{"formula": "a-InGaZnO4 containing one V_O (cooling rate = 270 K/ps)", "xc": "hybrid DFT (HSE06)", "remark": "a learned potential made the glass; not checked against measurements", "standard deviation over sites of the lowest single-hop vacancy migration barrier, charge +2 [eV]": 0.27}
{"formula": "an O vacancy in amorphous Ga-Sn oxide (Ga:Sn = 1:1)", "xc": "DD-PBE0", "remark": "a learned potential made the glass; not checked against measurements", "standard deviation over sites of the lowest single-hop vacancy migration barrier, charge +2 [eV]": 0.39}